Formula  Space group  Case  Functional  Remark  Result
AuScSi  P-6m2, #187  -0.5% (0001) biaxial strain  GGA-PBEsol  -  energy relative to the unstrained cell 0.883 meV/atom; mean in-plane stress, positive in tension -1.597 GPa
Cd2Sn2S3Se  P1  on the lattice of Pb2Sn2S3Se  GLLB-SC  -  computed band gap 1.52 eV
ordered CdS0.5Te0.5  P3m1, #156  +3% biaxial strain in (0001), no Poisson relaxation  r²SCAN  without LO-TO splitting  top optical phonon 240 cm-1
ordered GeS0.25Se0.75  P4/mmm, #123  -  r²SCAN  -  lattice constant a 3.936 Å; lattice constant c 11.12 Å; density 5.392 g/cm³; mean distance to the nearest neighbour 2.747 Å